{"formula": "Na2PdCl6", "sg": "P21/c", "xc": "DFT (r2SCAN)", "CBM effective mass [mₑ]": 2.70}
{"formula": "Nd3S4", "sg": "I-43d", "xc": "DFT (r2SCAN)", "λ at the reflectance dip [nm]": 580, "R_min at the reflectivity dip [%]": 16}
{"formula": "LaIrPdSn2", "sg": "P4/nmm", "xc": "DFT (r2SCAN)", "average Bader volume per La atom [Å³]": 22.6, "average Bader volume per Ir atom [Å³]": 23.5, "average Bader volume per Pd atom [Å³]": 23.0, "average Bader volume per Sn atom [Å³]": 20.9}
{"formula": "C12H9ClN2O4", "sg": "P-1", "xc": "r2SCAN+rVV10", "CBM effective mass [mₑ]": 4.70}
{"formula": "Sc2CoRu", "sg": "Fm-3m", "xc": "DFT (r2SCAN)", "interband ε_2 at 3 eV": 12, "interband ε_2 at 5 eV": 12}
{"formula": "La2Ir3AuGa4", "sg": "P-4m2", "xc": "DFT (r2SCAN)", "average QTAIM charge of La [e]": 1.64, "average QTAIM charge of Ir [e]": -1.35, "average QTAIM charge of Au [e]": -0.80, "average QTAIM charge of Ga [e]": 0.39}
{"formula": "CrPd4Au", "sg": "Pmmm", "xc": "DFT (r2SCAN)", "magnitude of the Cr spin magnetic moment with spin-orbit coupling [Bohr magnetons]": 3.29}
{"formula": "Cs2K2TeO5", "sg": "P42/mnm", "xc": "hybrid DFT (HSE06)", "computed smallest direct gap [eV]": 3.98, "computed band gap including spin-orbit coupling [eV]": 3.95, "computed E_g^dir (with SOC) [eV]": 3.98}
{"formula": "Sc6NiBi2", "sg": "P-62m", "xc": "DFT (r2SCAN)", "σ_abs/V for a small spherical nanoparticle in water at λ = 400–700 nm [μm²/μm³]": 15, "σ_abs/V for a small spherical nanoparticle in water at λ = 700–1350 nm [μm²/μm³]": 6.4}
{"formula": "KAgInBr6", "sg": "P312", "xc": "r2SCAN+rVV10", "nearest-neighbour In–Br distance [Å]": 2.68, "nearest-neighbour Ag–Br distance [Å]": 2.74, "nearest-neighbour K–Br distance [Å]": 3.22}
{"formula": "Mo2Mn3Si", "sg": "P63/mmc", "xc": "DFT (r2SCAN)", "magnetic moment per atom [Bohr magnetons per atom]": 0.00}
{"formula": "CeVSbO6", "sg": "P-31c", "xc": "r2SCAN+U shifted to the HSE06 gap", "computed excess of the optical onset over the energy gap [eV]": 0.11, "absorption threshold for vertical transitions at α = 10 μm⁻¹ [eV]": 1.74, "optical absorption coefficient for vertical transitions at a wavelength of 589 nm [per μm]": 51, "ideal solar cell efficiency for a 0.5 μm thick absorber with direct absorption only [%]": 27.9}
{"formula": "BaCaZnO3", "sg": "Cmcm", "xc": "DFT (r2SCAN)", "average Bader volume per Ba atom [Å³]": 24.4, "average Bader volume per Ca atom [Å³]": 11.4, "average Bader volume per Zn atom [Å³]": 10.3, "average Bader volume per O atom [Å³]": 16.2}
{"formula": "Sr5Ga5Bi", "sg": "P-6m2", "xc": "DFT (r2SCAN)", "CIE L*": 77, "colour parameter a*": 5, "CIELAB b*": -1, "CIELAB chroma C*": 5}
{"formula": "beta-CuSe", "xc": "DFT (r2SCAN)", "interband ε_2 at 3 eV": 3.3, "interband ε_2 at 5 eV": 8.0}
{"formula": "Mg3PdIn3", "sg": "P63/mmc", "xc": "DFT (r2SCAN)", "interband ε_2 at 3 eV": 7.8, "interband ε_2 at 5 eV": 2.7}